DFT results

Formula; Space group; Case; Functional; Remark; Result
electron-impact cracking of CHFClI gas to CHClI⁺ + F + 2e⁻; -; -; CCSD(T)//ωB97X-D3(BJ); -; 0 K thermochemical threshold energy 12.48 eV
SiO2 on Si0.5Ge0.5(001) strained to Si; -; "O atom (bonded to 2 Si at 1.64 to 1.65 Å with an angle of 142°; 0.4 Å into the Si0.5Ge0.5 from the interface) in a stack"; HSE06; "one small model of the interface; the alloy is an ordered stand-in"; oxygen partial atomic charge (IAO scheme, ground state) -0.88 e
[Zn(H2O)6]²⁺(aq) + C2H3N(aq) ⇌ [Zn(C2H3N)(H2O)5]²⁺(aq) + H2O; -; ligand, in any protonation state: acetonitrile; LC-ωPBE-D3(BJ)/SMD//B3LYP-D4 with no outer waters; "the same calculation in ωB97M-V/SMD missed its lab check; the method's mean absolute error on like measurements is 8.8 log units"; lg K for complex formation at 25 °C 0.2
H3O⁺-assisted cleavage of the B–O bond by HF in water for the B(OH)2-OB(OH)2 cluster model of B2O3; -; extra explicit H2O: 3, etchant: 1 mol/L, preassociated, mechanism: associative; ωB97M-V/SMD//B3LYP-D4; this method missed its lab check; "relative Gibbs energy of the pre-reactive complex (25 °C, separated reactants as zero) 31.4 kJ/mol; ΔG‡(TS1) relative to separated reactants (B–F formation + 3 H transfers, 25 °C) 50.2 kJ/mol; ΔG of the first intermediate (adduct) vs. separated reactants at 25 °C 11.5 kJ/mol; G_rel of intermediate 2 (adduct, 25 °C, reference: reactants at infinite separation) 21.9 kJ/mol; TS3 free energy vs. free reactants (B-O bond rupture, 25 °C) 28.7 kJ/mol; product-complex free energy at 25 °C, referenced to the free reactants 9.7 kJ/mol"
reaction TaNCl* → TaN* + Cl* on N-terminated ε-TaN(10-11); -; -; harmonic transition-state theory on RPBE//rev-vdW-DF2; -; "log10(k_f/s⁻¹) at 200 °C 5.7; log10(k_f/s⁻¹) at 300 °C 6.9; log10(k_f/s⁻¹) at 400 °C 7.7; 300 °C reverse rate constant per site at unit coverages, log10(k/s⁻¹) 9.9"
second TS along the Si-N cleavage path for the reaction of HF with the silicon nitride model cluster Si(NH2)3-NHSi(NH2)3 (solvent: water); -; "3 further explicit waters, etchant at 1 mol/L, associative path; at this point: H transfer"; ωB97M-V/SMD//B3LYP-D4; -; "Wiberg bond index of the Si–N bond to the leaving group 0.58; q_IAO(central Si) 1.77 e; q_IAO(leaving N) -1.03 e"
clean monoclinic HfO2(001) surface; -; "surface Hf atom (bonded to 6 O, and to O of the adsorbate; 1.1 Å below the adsorbate-free surface's top heavy atom) beside intact adsorbed EtOH, θ = 0.95 nm⁻²"; HSE06 ΔSCF on r2SCAN+rVV10 geometries; "its lab check passed, but had no case like this; the surface is metastable, as it has a lower form; its calibration, in a metal, may not carry over; at best metastable, as a reacted form is lower; less sure for a transition metal in a compound"; Hf 4f7/2 XPS binding energy referred to the vacuum level of the surface before adsorption and calibrated to a single measured peak 22.23 eV
CH2OH* → HCHO* + H* on the Al-terminated Al3Ta(110) surface; -; -; harmonic transition-state theory on RPBE//rev-vdW-DF2; a lower minimum than the products' lies just after the saddle; 300 °C reverse rate constant per site at unit coverages, log10(k/s⁻¹) 10.0
an isolated pair of neutral B and Rb atoms; -; lowest electronic state found, relative to the separate atoms; scalar-relativistic LDA; not checked against measurements; "interaction energy ΔE_int at 1.5 Å 5.261 eV; interaction energy ΔE_int at 1.6 Å 3.463 eV; interaction energy ΔE_int at 1.8 Å 1.215 eV; interaction energy ΔE_int at 2 Å -0.041 eV; interaction energy ΔE_int at 2.2 Å -0.717 eV; interaction energy ΔE_int at 2.4 Å -1.019 eV"
α-AlF3(01-12) carrying one AlF3 adspecies; -; added Al atom (originally bonded to 5 F) carrying 2 Cl (the surface has 2 F fewer), 1.92 nm² surface cell; r2SCAN+rVV10; a state may be metastable; "Bader partial charge on the aluminum atom 2.57 e; Q_Bader(ligands, total) -1.60 e; displacement of the Al atom toward the vacuum 0.13 Å; d_min(Al–surface) 1.81 Å; residual coordination number of the Al atom to the surface 3"
CuAu-ordered GaAlAs2; P-4m2; interstitial W, an ordered alloy; DD-RSH-CAM; "a lower state may be missing; this method missed its lab check on levels"; PL band width W(300 K) for electron capture by the +1 state 0.22 eV
a-InGaZnO4 with OH coverage of 6.9 nm⁻²; -; "C atom (in C6H15O3Si; bonded to 2 H, O and C; C-O 1.44 Å, C-C 1.51 Å; one of 2 alike) of the adsorbed product of the step O-H* + Si(OEt)4 → O-Si(OEt)3* + EtOH, θ = 0.86 nm⁻²"; r2SCAN on r2SCAN+rVV10 geometries; "one small patch, and a learned potential made the glass; the surface is metastable, as it has a lower form; the product may have lower forms"; "Q_Bader of C (ground state) 0.49 e; QTAIM charge of C in the presence of the core hole, including the hole's charge -0.57 e; gain in QTAIM electron population of the adsorbate due to the core hole (exaggerates the charge transfer) 0.10; CLS_max − CLS_min for C 1s over like atoms (initial state) 0.10 eV"
adlayer of atomic N on Al-terminated γ-TiAl(110); -; surface cell area 1.37 nm²; optB88-vdW//rev-vdW-DF2; "not checked against measurements; the surface itself rearranges; lies above a mixture of thinner and denser layers in rev-vdW-DF2; may be far too high, as forms that rebuild the surface were set aside"; "average formation energy per adsorbate at a coverage of 11.0 nm⁻², relative to gas-phase N2 -1.83 eV; average formation energy per adsorbate at a coverage of 11.7 nm⁻², relative to gas-phase N2 -1.84 eV; average formation energy per adsorbate at a coverage of 13.9 nm⁻², relative to gas-phase N2 -1.86 eV"
gaseous Si(NMe2)(OMe); -; name: (dimethylamido)(methoxo)silicon; ωB97M-V//ωB97X-D3(BJ); -; ground-state 2S + 1 value 1
wurtzite Al0.67Sc0.33N in which Ca replaces 2.08% of the cations and O replaces 2.08% of the anions; -; fully relaxed Al31Sc16CaN47O supercell, one special quasi-random structure; r²SCAN; -; "ε_⊥(0) relative to c at fixed strain 9.52; ε_zz (static, z ∥ c) at constant strain 13.25"
aqueous half-reaction [RuF5(H2O)]⁻ + e⁻ ⇌ [RuF5(H2O)]²⁻; -; -; ωB97M-V/SMD//B3LYP-D4 with 12 explicit outer waters; the method's mean absolute error on like measurements is 0.19 V; standard reduction potential vs. SHE 0.83 V